Ca2ZrO4 (Pbam), (010) surface, 14.7 Å film / HSEsol / ionisation energy 5.86 eV
trigonal Ba₃Sc₂ZrO₉ (P3̄m1), substitutional Mg on the Sc site, 25% Mg-doped / DFT (r2SCAN) / a 5.902 Å / c lattice constant 7.256 Å / mean distance between the dopant and its 6 nearest neighbours 2.085 Å / ΔV/V (per-atom volumes) -0.769 %
monoclinic MgNiSi₃ (C2/m), substitutional Al on the Ni site, 1 in every 10 substituted / DFT (r2SCAN) / DOS within ~0.4 eV of EF 0.233 states/eV per atom
TiTa (P4/nmm), (001) surface, 6.4 Å film / vdW-DF3-opt1 / computed bandgap 0.00 eV
tetragonal VFe₄Pt₅ (P4/mmm) / DFT-PBEsol / formation energy per atom -0.28 eV per atom
tetragonal RbKBrI (P4/mmm), neutral Br vacancy, 32-site supercell / hybrid DFT (HSE06) / computed largest spacing between adjacent energy levels near the Fermi level 4.176 eV / cell spin magnetic moment 1 μB / largest local spin magnetic moment μ_spin 0.008 μB
Mg3Pt12Bi (P4/mmm), Ni substituting for Pt (site 3 of 5), 1 in 24 / DFT-PBEsol / ΔE_sub 0.52 eV
V11Cr (Cmmm) / DFT-PBEsol / DOS within ~0.4 eV of EF 1.521 states/eV per atom
Mg₃RhAg₂, slab model of the (101) surface, ~9 Å thick, indexed on the ordered crystal's axes / hybrid DFT (HSE06) / computed bandgap 0.00 eV
rhombohedral InGa₂Al₄N₇ (R3m), neutral Al vacancy (site 3 of 4), 42-atom supercell, elemental reference states / SevenNet-0 (machine-learned potential) / formation enthalpy 8.23 eV
tetragonal Sr₂Ir₃PtGa₄ (P4̄m2), neutral Pt-on-Ir antisite (4-fold site), 30-atom supercell, elemental reference states / r2SCAN+D3(BJ) / formation enthalpy -0.64 eV
CuBS2 (I-42d), Te substituting for Cu, 1 in 8 / DFT-PBEsol (remark: doubtful) / cell spin magnetic moment 0.330 μB / largest local spin magnetic moment μ_spin 0.084 μB
B2 nickel monoaluminide (Pm3̄m), substitutional Mg on the Ni site, 1 in every 16 substituted / DFT (r2SCAN) / DOS within ~0.4 eV of EF 0.401 states/eV per atom
4Hb-tantalum(IV) sulfide / mTASK / DOS within ~0.4 eV of EF 0.492 states/eV per atom
rhombohedral Ni₃InC (R3̄m), substitutional Cl on the C site, 1 in every 7 substituted / MS1 (remark: doubtful: it includes the strain energy of another functional's geometry) / ΔE_sub 1.74 eV
triclinic SiGe₃N₄O₂ (P1), neutral N vacancy (site 4 of 4), 30-site supercell / TASK / cell spin magnetic moment 1 μB / largest local spin magnetic moment μ_spin 0.283 μB